MgZnO2 (P3m1), at 2.5 GPa | DFT (PBEsol) | low-frequency dielectric constant: 7
cubic diamond (carbon), at 4 GPa | DFT (PBEsol) | low-frequency dielectric constant: 6 [expt.: C (diamond, Fd-3m): static permittivity 5.5 (undoped)]
AlGa2N3 (Cmc2_1), +2.4% strain applied along the [010] axis | DFT (PBEsol) | low-frequency dielectric constant: 10
rock-salt barium sulfide (Fm-3m), under uniaxial strain of +2% in the [001] direction, other dimensions fixed | DFT (PBE) | low-frequency dielectric constant: 16 [expt.: unstrained BaS (Fm-3m): static permittivity 11.3]